At the r²SCAN level, monoclinic Ga2O3 (β phase, C2/m) with a substitutional Se density of 6.3×10²⁰/cm³ (1.11% of the O lattice sites) (periodic array of neutral dopants, site beside 3 Ga (1 of them tetrahedral), at the undoped r2SCAN lattice, site symmetry m) (remark: not checked against measurements) shows a mean nearest-neighbour distance of selenium of 2.325 angstrom, a shortest distance from Se to an atom in its first coordination shell of 2.274 angstrom, a largest distance from Se to a nearest neighbor of 2.350 angstrom, an off-centre displacement of selenium of 0.48 angstrom and an avg. NN bond length of the replaced host atom (undoped) of 1.909 angstrom.